{"compound": "a-HfO₂ (6.7 OH/nm²)", "system": "C atom (bonded to H, O and 2 C) of intact adsorbed AlMe2(OiPr), coverage 0.84 per nm²", "method": "PBEsol ΔSCF on r2SCAN+rVV10 geometries", "remark": "its lab check passed, but had no case like this; one small patch, and a learned potential made the glass", "core-level C 1s binding energy (from the vacuum level of the adsorbate-free surface, calibrated to one measured line) [eV]": 290.75}
{"compound": "Co at the coincidence interface of Ru(0001) with bcc Ta(110)", "system": "substituting on the most compressed Ru site, one solute atom per 0.76 nm², matched at 6:5 surface cells, rotated by 19.5°, Ta strained by 0.2% and -1.8%", "method": "DFT (r2SCAN)", "remark": "not checked against measurements; an idealized interface, with no sites tried inside the Ta", "segregation energy from a substitutional site in bulk Ru (negative if bound) [eV]": -0.07}
{"compound": "bilayer of α-In2Se3 (fourfold side up) on α-In2Se3 (fourfold side down) midway between AbBcA BaCcB and AbBcA CbAaC stacking", "system": "at -2% biaxial strain, sites lettered from the bottom, anions in capitals", "method": "DFT-LDA", "remark": "not checked against measurements; a layer's own planes slip at some shifts, so it may keep its form only by symmetry", "energy relative to AbBcA BaCcB stacking [meV per unit cell]": 21.60, "interlayer spacing between the facing atomic planes [Å]": 2.982}
{"compound": "(Sc,Nb)-codoped HfO₂ in the non-polar Pbcn phase, with Sc on 12.5% and Nb on 12.5% of cation sites", "system": "stress-free, one quasi-random Hf24Sc4Nb4O64 cell", "method": "HSE06 on r2SCAN+rVV10 geometries", "remark": "not checked against measurements", "energy relative to the polar Pca21 phase [meV per formula unit]": -30.9}
{"compound": "reduced-density amorphous InGaZnO₄ (ρ = 5.53 g cm⁻³)", "system": "O atom (bonded to 2 Ga and 1 Zn; 3.46 Å from the defect) at interstitial H (charge +1; as a hydroxyl; nearest metals Ga at 2.4 Å, In at 2.7 Å, Ga at 2.8 Å, Zn at 2.9 Å and Ga at 2.9 Å)", "method": "LAK on r2SCAN geometries", "remark": "such values missed their lab check; a learned potential made the glass", "quadrupole coupling C_Q of ¹⁷O [MHz]": 4.57}
{"compound": "gaseous RuCl3", "system": "name: ruthenium trichloride", "method": "ωB97M-V//ωB97X-D3(BJ)", "ground-state spin multiplicity": 4}
{"compound": "Nb(CH3O)2 adsorbed on Si-terminated NbSi2(10-12)", "method": "optB88-vdW//rev-vdW-DF2", "remark": "the same calculation in rev-vdW-DF2 missed its lab check", "formation energy (against Nb(s), CH4(g), H2O(g) and H2(g)) [eV]": -0.64}
{"compound": "hexagonal AlTi₂C", "space_group": "P6₃/mmc, #194", "system": "V_Al–B complex", "method": "DFT (r2SCAN)", "remark": "not checked against measurements", "log10 of the vacancies per host atom needed to trap half of the B (100 °C)": -13.7, "log10 of the vacancies per host atom needed to trap half of the B (400 °C)": -8.3, "log10 of the vacancies per host atom needed to trap half of the B (800 °C)": -5.8}
{"compound": "a 5-layer stack of GaS in AbbA CaaC AbbA CaaC AbbA stacking", "system": "sites lettered from the bottom, anions in capitals", "method": "rev-vdW-DF2", "remark": "not checked against measurements", "spacing between the facing atomic planes of layers 1 and 2 (from the bottom) [Å]": 3.129, "spacing between the facing atomic planes of layers 2 and 3 (from the bottom) [Å]": 3.132, "spacing between the facing atomic planes of layers 3 and 4 (from the bottom) [Å]": 3.132, "spacing between the facing atomic planes of layers 4 and 5 (from the bottom) [Å]": 3.129}
{"compound": "gas-phase reaction SiI3OCH3 → SiHI3 + HCHO", "method": "r2SCAN+rVV10//PBE0-D3(BJ)", "remark": "not checked against measurements", "reaction enthalpy at 298 K [kJ/mol]": 202.6}
{"compound": "a-SiO₂ (4.1 OH/nm²)", "system": "reaction O-H* + Hf(OiPr)4 → O-Hf(OiPr)3* + iPrOH (Hf(OiPr)4 = tetraisopropoxohafnium) at a full inhibitor layer of bis(dimethylamino)dimethylsilane (bound by SiMe2(NMe2)2 + H* → SiC4H12N* + C2H7N; 2.1 per nm²), 1.45 nm² cell, gas at 10 Pa", "method": "transition-state theory on optB88-vdW//r2SCAN+rVV10", "remark": "not checked against measurements; an unconfirmed saddle; one patch of a glass that a learned potential made; the slab has a lower form; with estimated vibrations", "Arrhenius activation energy of the reaction from the adsorbed state (250 °C) [eV]": 0.73, "log10 of the rate constant of the reaction from the adsorbed state in s⁻¹ (250 °C)": 6.0, "log10 of the reverse rate constant in s⁻¹ (250 °C)": 6.8, "log10 of the reaction probability per collision (250 °C)": -4.0}
{"compound": "single Ru adatom on the Ta(110) surface whose outermost layer is one-quarter Ir", "method": "transition-state theory on PBEsol with r2SCAN+rVV10's prefactor", "remark": "not checked against measurements; the added element's arrangement is assumed", "rate per path of hopping in the easiest direction (25 °C) [s⁻¹]": 0.0011, "rate per path of hopping in the easiest direction (100 °C) [s⁻¹]": 1.4, "rate per path of hopping in the easiest direction (250 °C) [s⁻¹]": 4700, "rate per path of hopping in the easiest direction (400 °C) [s⁻¹]": 420000}
{"compound": "isolated neutral Si–V atom pair", "system": "lowest electronic state found", "method": "scalar-relativistic r2SCAN", "highest occupied orbital energy (1.6 Å apart) [eV]": -4.33, "highest occupied orbital energy (1.8 Å apart) [eV]": -4.58, "highest occupied orbital energy (2 Å apart) [eV]": -4.55}
{"compound": "gaseous Mo(CO)(N2)", "system": "name: carbonyl(dinitrogen)molybdenum", "method": "binary-encounter-Bethe (BEB) theory on Hartree-Fock orbitals with an ωB97M-V threshold", "remark": "not checked against measurements; Hartree-Fock's electronic state may differ from DFT's; a ground state's spin is unsure", "total electron-impact ionization cross section at 50 eV [Å²]": 10.3, "total electron-impact ionization cross section at 70 eV [Å²]": 11.0, "total electron-impact ionization cross section at 100 eV [Å²]": 10.9, "total electron-impact ionization cross section at 200 eV [Å²]": 8.96, "total electron-impact ionization cross section at 500 eV [Å²]": 5.44, "total electron-impact ionization cross section at 1000 eV [Å²]": 3.34}
{"compound": "zinc-blende gallium arsenide", "system": "arsenic–gallium divacancy (VAs–VGa), charge +1, spin 1/2, about Cs symmetry, nucleus: As with 4 Ga at 2.45 to 2.47 Å, 4.06 Å from the atom with the most spin", "method": "DD-PBE0 on HSE06 geometries", "remark": "sensitive to the k-mesh; rough, as it's sensitive to the k-mesh", "quadrupole coupling eQVzz/h of ⁷⁵As [MHz]": 9.18}
{"compound": "a bilayer of H-MoSTe (Te-Mo-S from the bottom) on WSe2 in AbA BcB stacking", "system": "sites lettered from the bottom, anions in capitals, strained to a common lattice", "method": "DFT-LDA", "remark": "not checked against measurements", "interlayer spacing between the facing atomic planes [Å]": 3.322, "electrostatic potential step (vacuum above minus below) [mV]": -1368.9, "interlayer shear mode of rigid layers [cm-1]": 15.6, "interlayer breathing mode of rigid layers [cm-1]": 26.4}
{"compound": "amorphous indium zinc oxide with an atomic In:Zn ratio of 1:1", "system": "In atom (bonded to 5 O at 2.07 to 2.25 Å), defect-free, quenched sample 4", "method": "r2SCAN with semicore states", "remark": "such values missed their lab check, which had only other elements; a learned potential made the glass", "quadrupole coupling C_Q of ¹¹⁵In [MHz]": 199}
{"compound": "bare (110)-oriented molybdenum surface", "system": "surface Mo atom (bonded to 10 Mo, and to C of the adsorbate; 0.1 Å above the adsorbate-free surface's top heavy atom) beside reacted COS (split into CO (on Mo) and S (on Mo)), coverage 0.89 per nm²", "method": "PBEsol ΔSCF on r2SCAN+rVV10 geometries", "remark": "its lab check passed, but had no case like this; other products may be lower", "core-level Mo 3d5/2 binding energy (from the Fermi level, calibrated to one measured line) [eV]": 227.73, "core-level Mo 3d5/2 binding-energy shift (relative to the substrate's own line) [eV]": -0.17}
{"compound": "isolated selenium adatom on an unsupported 2H-MoS₂ monolayer", "method": "r2SCAN+rVV10", "remark": "such values missed their lab check", "transition level above valence band (+1/0) [eV]": -0.31, "transition level below conduction band (+1/0) [eV]": 2.08, "transition level relative to the vacuum level (+1/0) [eV]": -6.47}
{"compound": "amorphous indium gallium oxide with an atomic In:Ga ratio of 3:1", "system": "O atom (bonded to 2 In and 1 Ga; to 3 In and 1 Ga without the defect; 3.71 Å from the defect) at interstitial H (charge -1; as a hydroxyl; nearest metals In at 2.5 Å, In at 2.7 Å, In at 2.7 Å, In at 2.7 Å and In at 2.8 Å)", "method": "LAK on r2SCAN geometries", "remark": "such values missed their lab check; a learned potential made the glass; it may ionize in a larger cell; metals trap two of the electrons, and in HSE06 such forms are almost never as stable as charge +1", "quadrupole coupling C_Q of ¹⁷O [MHz]": 2.90}
{"compound": "B-doped zinc-blende AlN (16.7% of cations replaced)", "system": "stress-free, one quasi-random Al40B8N48 cell", "method": "HSE06 on r2SCAN+rVV10 geometries", "remark": "not checked against measurements", "energy relative to the wurtzite phase [meV per formula unit]": 47.5}
{"compound": "cleavage of the SiH–NCO bond in gas-phase SiH(NCO)", "method": "B2GP-PLYP-D3(BJ)//ωB97X-D3(BJ)", "remark": "not checked against measurements", "bond dissociation energy at 0 K [eV]": 4.79}
{"compound": "SiI₂N(C(CH₃)(NCH(CH₃)₂))(CH(CH₃)₂)* → SiIN(C(CH₃)(NCH(CH₃)₂))(CH(CH₃)₂)* + I* on the Ni-terminated δ-Ni₂Si(100) surface (axes b < a < c)", "method": "RPBE//rev-vdW-DF2", "remark": "not checked against measurements", "reaction energy (each species adsorbed separately) [eV]": -1.37}
{"compound": "one HCl molecule on free-standing monolayer h-BN with a six-atom hole (one ring) whose 6 rim atoms each carry one H", "method": "transition-state theory on RPBE-D3(0) on r2SCAN+rVV10 geometries", "remark": "not checked against measurements; rough, by a factor of ten or more; no tunnelling", "log10 of the rate of crossing the barrier through the sheet in s⁻¹ (per opening, from the gas at 1 bar, 25 °C)": -23.3, "log10 of the rate of crossing the barrier through the sheet in s⁻¹ (per opening, from the gas at 1 bar, 400 °C)": -7.6}